formula	space group	system	method	remark	result	measured
Cd4MgTe5	#119	-	HSEsol	-	static ε_r 9	-
HgO2	Pbca	-	HSE	-	formation energy per atom 0.1 eV per atom	-
Ga2GeSe	#122	-	r²SCAN	-	κ_ph,a (300 K, r2SCAN BTE) 9.92 W m⁻¹ K⁻¹; lattice thermal cond. κ_latt ∥ b (T = 300 K, r2SCAN, Boltzmann eq.) 9.92 W m⁻¹ K⁻¹; c-axis phonon thermal conductivity κ_ph at room temperature (Boltzmann transport equation, r²SCAN meta-GGA) 9.62 W m⁻¹ K⁻¹; mean free path above which phonons carry half of the heat at room temperature (Boltzmann transport, r²SCAN) 86.7 nm; κ_L (avg., isotopically pure, 300 K, r2SCAN-BTE) 10.05 W m⁻¹ K⁻¹; four-phonon contribution to the total scattering rate of heat-carrying phonons at room temperature (BTE, r2SCAN) 9.7 %	-
Sc3Te2S2	#12	-	r2SCAN+rVV10	-	total magnetic moment per atom 0.0 μB/atom	-
Bi4O7	#2	-	G0W0 from r2SCAN (with r2SCAN's spin-orbit coupling added)	-	smallest direct bandgap in single-shot GW (G₀W₀) with spin–orbit effects 2.47 eV; calculated G0W0+SOC direct–fundamental gap difference 0.12 eV	-
NiMgGe2O6	#15	-	r2SCAN+U	-	formation energy per atom -2.1 eV per atom	-
CaF2	#225	(111)-oriented surface	r2SCAN+rVV10	-	surface formation energy 0.6 J/m²	surface energy 0.45 J/m² (single crystal, (111) face, low temperature, cleavage)
InNi3H	#221	-	Meep, on r2SCAN	-	wire-grid polarizer extinction ratio at 193 nm 25.8 dB; 193 nm transmittance as a wire-grid polarizer 28 %	-
ScKO2	#166	-	r²SCAN	-	V/N 14 Å^3/atom	-
FeRu2Si	#225	-	GGA-PBEsol	-	total magnetic moment per atom 0.9 μB/atom	-
Ir3TmB2	#191	-	r²SCAN	-	ratio of the second-largest to the largest principal plasma energy 0.54; solar absorptance of a flat surface 44 %; visible light transmittance of a film 10 nm thick 23 %; negative of the ratio of the real to the imaginary part of the permittivity at 633 nm 0.00; reflectance (633 nm) 53 %; absolute reflectance anisotropy between polarizations at 633 nm 21 points	-
Al3GaO6	#148	-	Meep, on r2SCAN with the gap of HSE06	-	wire-grid polarizer extinction ratio at 193 nm -0.1 dB; 193 nm transmittance as a wire-grid polarizer 96 %	-
AlInO3	#62	(121)-oriented surface	r²SCAN	-	surface formation energy 1.4 J/m²	-
RhPtTe3	#166	-	r2SCAN+D4	-	formation energy per atom -0.3 eV per atom	-
BeMgTe2	#33	-	r²SCAN	-	V/N 28 Å^3/atom	-
Nb3NaTe4O16	#11	-	Meep, on r2SCAN with the gap of HSE06	-	flat-lens zone efficiency at λ = 532 nm 45.3 %	-
Cu2AgAsTe4	#82	-	r2SCAN+rVV10	-	modulus of elasticity in shear 16 GPa; Young's modulus E 43 GPa	-
Bi3TeO9B	#173	(0001)-oriented surface	r²SCAN	may be polar	surface formation energy 0.8 J/m²	-
SnBeAsP	#9	-	r²SCAN	-	EPC constant λ at a p-type doping level of 0.05 holes/atom (r2SCAN) 0.279; logarithmic average phonon frequency ω_log at 0.05 holes per atom in r2SCAN 28.2 meV; anisotropic T_c at a doping of 0.05 holes per atom (r2SCAN) 0.0 K; superconducting T_c at 0.05 holes/atom (r2SCAN) 0.0 K	-
O'3-NiNaO2	#12	-	Boltzmann equation in r2SCAN+U	-	off-diagonal share of the phonon thermal conductivity at room temperature in an r2SCAN+U BTE calculation 1.23 %; average frequency-normalised phonon broadening at room temperature at the r2SCAN+U level 1.6 %	-
CaK2P2O6	#12	-	a thermal average over PBEsol's bands (fitted to HSE06's)	-	HSE06 conductivity effective mass of electrons 0.699 mₑ	-
PbAg3F6	#65	(021)-oriented surface	r²SCAN	-	surface formation energy 0.1 J/m²	-
GaLu3O6	#148	-	r²SCAN	-	formation energy per atom -3.4 eV per atom	-
Nb3TiO6	#148	temperature: 300, carriers: holes, doping: 19	AMSET in r2SCAN with spin-orbit coupling	-	AMSET hole drift mobility at room temperature 11.95 cm²/(V s); Seebeck coefficient calculated with AMSET at room temperature and a hole concentration of 10¹⁹ cm⁻³ 419 μV/K; p-type PF_max (AMSET, 300 K) 16.9 μW/(cm K²)	-
In4NiMg	#140	-	r2SCAN+rVV10	-	compression modulus 67 GPa	-
Sc4O5	#87	-	Meep, on r2SCAN	-	wire-grid polarizer extinction ratio at 365 nm 1.1 dB; 365 nm transmittance as a wire-grid polarizer 81 %	-
Ir2Mg3P2	#71	-	r²SCAN	-	density ρ 7.31 g/cm³; E_hull (compound itself excluded from the hull) 124 meV per atom; cohesive energy (E_coh) 4.31 eV per atom; DOS(E_F) 0.34 per eV per atom	-
Ta2BaO6	#162	-	r²SCAN	-	κ_ph,a (300 K, r2SCAN BTE) 3.78 W m⁻¹ K⁻¹; lattice thermal cond. κ_latt ∥ b (T = 300 K, r2SCAN, Boltzmann eq.) 3.78 W m⁻¹ K⁻¹; c-axis phonon thermal conductivity κ_ph at room temperature (Boltzmann transport equation, r²SCAN meta-GGA) 1.81 W m⁻¹ K⁻¹; mean free path above which phonons carry half of the heat at room temperature (Boltzmann transport, r²SCAN) 12.0 nm; κ_L (avg., isotopically pure, 300 K, r2SCAN-BTE) 3.13 W m⁻¹ K⁻¹; four-phonon contribution to the total scattering rate of heat-carrying phonons at room temperature (BTE, r2SCAN) 16.8 %	-
N3SO2F	P212121	-	r2SCAN+rVV10	-	compression modulus 9 GPa	-
IrScSi	#62	-	r²SCAN	-	compression modulus 181 GPa	-
Pd3BaSb2	#12	-	r2SCAN+rVV10	-	energy width of the hyperbolic regime 0.00 eV; chroma C* 9; lightness in CIE L*a*b* colour space 72.9; colour coordinate a* 4; b* component in CIE L*a*b* color space 9; minimum plasma energy over polarizations 2.17 eV	-
ZnNa2SiO4	#7	-	HSE	-	calculated bandgap 5.1 eV	-